Simulation summary

## Sn$_{2}$SeSC$_{2}$N$_{2}$F$_{2}$ (space group Pmn2$_{1}$, #31)
HSE06 hybrid DFT results
remark: doubtful: it includes the strain energy of another functional's geometry
energy of mixing from SnSCNF and SnSeCNF in the Pnma structure: -0.015 meV/atom